Computed values

crystal; symmetry; system; method; remark; electron affinity (EA) [eV]
YLuCl₆; -; ultrathin sheet; DFT-PBEsol; -; 3.20
ordered AlTe₀.₂₅Se₀.₂₅S₀.₅; -; neutral vacancy on the tellurium sublattice in a sheet, supercell size: 32 atoms; HSE06@PBE; doubtful; 3.85
Ge₂PBr; Pmn2₁, #31; ultrathin sheet, number of layers: 2; DFT (LDA); -; 4.35
ordered W₀.₅Mo₀.₅S₂; Pmmn, #59; ultrathin sheet, number of layers: 2; r2SCAN+D3(BJ); -; 4.19